GGA-PBEsol gives substitutional S on the O site (next to 1 Cr, 2 Ni and 1 Zn) in NiCrZnO₄ (Imma, no. 74) (1 in 16) a ΔE_sub of 2.36 eV.

r²SCAN predicts that substitutional In on the Ag site in Ag₃Sr₇ (P6₃mc, no. 186) (1 in 12) has a ΔE_sub of -0.43 eV.

r²SCAN predicts that Ni substituting for Pt (site 2 of 4) in Zr2Pt9Sn (P4/mmm) (1 in 18) has a ΔE_sub of 0.80 eV.

HSE06+D3(BJ) predicts that substitutional P on the As site (3-fold site) in Te₃As₄ (R3̄m, no. 166) (1 in 16) has a ΔE_sub of 0.32 eV.